ZrGeO₄ (Pmmm) by r²SCAN+rVV10 -> mean electron mass 0.31 m_e
ordered Mg₀.₂Hg₀.₂Zn₀.₆S (Imm2) by rSCAN -> mean electron mass 0.20 m_e
C₅RuSe₅ (C2/c) by rVV10 -> mean electron mass 2.71 m_e
coesite (SiO₂) (C2/c), (010)-plane biaxial strain: +1.6%, cell clamped out of plane by PBEsol -> mean electron mass 0.47 m_e; vs experiment: SiO2 (amorphous): electron mass 0.5 m_e (film, tunnelling effective mass, thermally grown thin oxide, Fowler-Nordheim tunnelling)
La₄SnPbO₁₀ (P2/m), uniaxial strain ∥ [010]: +4.5% by PBEsol -> mean electron mass 0.36 m_e
Ag2CdTiSSe3 (Amm2) by r2SCAN -> mean electron mass 0.99 m_e
Mg4CdZnS6 (P2/m), at 8 GPa by r2SCAN -> mean electron mass 0.33 m_e
Al₆Te₂Se₃S (P3m1), under biaxial strain of -2% in the (0001) plane by rev-vdW-DF2 -> mean electron mass 0.42 m_e
AuSb₃O₆ (P2/m) by WC (remark: doubtful: the gap is so narrow that the bands may be inverted) -> mean electron mass 0.94 m_e
C₅H₁₂Cl₂N₄OZn (P1̄), external pressure of 3 GPa by HSE06+D3(BJ) -> mean electron mass 2.29 m_e
KAgTlAlS₄ (I4̄) by WC -> mean electron mass 0.26 m_e
SiTe₂ (P2₁/c) by PBEsol (remark: doubtful: it relaxed to a cell whose proportions differ from the given one's by over 8%) -> mean electron mass 0.75 m_e
Li₂CrBr₄ (C2/m), under biaxial strain of -0.8% in the (010) plane by r2SCAN -> mean electron mass 1.69 m_e
K₂CdTiO₄ (I4̄), shear strain of +3.38% between the [001] and [110] directions by HSE06 (remark: doubtful: it relaxed to a cell whose proportions differ from the given one's by over 8%) -> mean electron mass 0.65 m_e
N (Immm) by TASK -> mean electron mass 2.43 m_e
Na₂SrSnSe₄ (I4̄2m) by r2SCAN -> mean electron mass 0.28 m_e